Ag7AuGa2Sb in Cm
functional: PBEsol
near-Fermi-level density of states (DOS, window half-width ≈ 0.4 eV): 0.309 states/eV per atom

HfTiVTa2C5 in Pm, monoclinic
functional: r2SCAN
near-Fermi-level density of states (DOS, window half-width ≈ 0.4 eV): 0.311 states/eV per atom

ordered MnCo<sub>2</sub>Sn<sub>0.75</sub>Si<sub>0.25</sub> in R-3m, #166
functional: PBEsol
near-Fermi-level density of states (DOS, window half-width ≈ 0.4 eV): 0.426 states/eV per atom
maximum atom-resolved spin moment: 3.160 μB

V<sub>2</sub>GaS<sub>4</sub> in I4<sub>1</sub>/amd, #141, ε = +2% along [110], all other strain components zero
functional: r2SCAN
near-Fermi-level density of states (DOS, window half-width ≈ 0.4 eV): 0.449 states/eV per atom
maximum atom-resolved spin moment: 2.080 μB
strain energy E<sub>s</sub>: 3.302 meV/atom
uniaxial stress (tension positive): 2.772 GPa

Fe<sub>7</sub>GaAl<sub>4</sub> in P-3m1, #164
functional: HSE06
near-Fermi-level density of states (DOS, window half-width ≈ 0.4 eV): 0.290 states/eV per atom
spin polarisation near the Fermi level: -35.64 %
maximum atom-resolved spin moment: 2.972 μB

Ni<sub>3</sub>GeSi<sub>2</sub> in Pmm2, #25
functional: LAK
near-Fermi-level density of states (DOS, window half-width ≈ 0.4 eV): 0.277 states/eV per atom

Ba<sub>3</sub>SrFe<sub>2</sub>Se<sub>9</sub> in P3m1, #156
functional: LDA
remark: not the ground state
near-Fermi-level density of states (DOS, window half-width ≈ 0.4 eV): 0.778 states/eV per atom
maximum atom-resolved spin moment: 2.901 μB

ScCoC in P4<sub>2</sub>/mmc, #131, ↑↓↑↓ spin stacking of (110) planes
functional: PBEsol
near-Fermi-level density of states (DOS, window half-width ≈ 0.4 eV): 0.639 states/eV per atom
energy relative to the ferromagnetically initialized state: 5.43 meV per Co atom

Ir<sub>2</sub>NiCuAl<sub>2</sub> in P4mm, #99, -3.6% [110] uniaxial strain
functional: PBEsol
near-Fermi-level density of states (DOS, window half-width ≈ 0.4 eV): 0.562 states/eV per atom
strain energy E<sub>s</sub>: 15.80 meV/atom
uniaxial stress (tension positive): -10.62 GPa

Ge<sub>3</sub>Bi<sub>2</sub>Te<sub>6</sub> in R3m, #160
functional: r2SCAN+rVV10
near-Fermi-level density of states (DOS, window half-width ≈ 0.4 eV): 0.249 states/eV per atom

Zr<sub>3</sub>Te in I-4, #82
functional: HSE06
near-Fermi-level density of states (DOS, window half-width ≈ 0.4 eV): 0.564 states/eV per atom

Pb3GeHg2Te6 in Cmmm
functional: PBEsol
near-Fermi-level density of states (DOS, window half-width ≈ 0.4 eV): 0.318 states/eV per atom

VSn<sub>3</sub>Se<sub>8</sub> in P-3m1, #164, -2.25% biaxial (0001) strain at constant perpendicular cell length
functional: r2SCAN+D3(BJ)
near-Fermi-level density of states (DOS, window half-width ≈ 0.4 eV): 0.271 states/eV per atom
spin polarisation near the Fermi level: 66.63 %
maximum atom-resolved spin moment: 1.561 μB

HfNbMo<sub>2</sub>N<sub>4</sub> in P-3m1, #164, P-3m1 configuration, 33% heteroatomic pairs
functional: PBEsol
near-Fermi-level density of states (DOS, window half-width ≈ 0.4 eV): 0.489 states/eV per atom
energy relative to the P3m1 ordering: -0.721 meV/atom

Al<sub>5</sub>Te<sub>6</sub> in C2/m, #12
functional: PBEsol
near-Fermi-level density of states (DOS, window half-width ≈ 0.4 eV): 0.282 states/eV per atom
Hill shear modulus: 30.54 GPa
Hill Young's modulus E<sub>H</sub>: 76.73 GPa
VRH Poisson's ratio: 0.256
polycrystalline longitudinal sound velocity: 4.160 km s⁻¹
v<sub>t</sub> (polycrystal): 2.381 km s⁻¹

TaW<sub>2</sub>Mo<sub>5</sub> in P4/mmm, #123
functional: MS1
near-Fermi-level density of states (DOS, window half-width ≈ 0.4 eV): 0.453 states/eV per atom
energy relative to the I4/mmm ordering: -1.072 meV/atom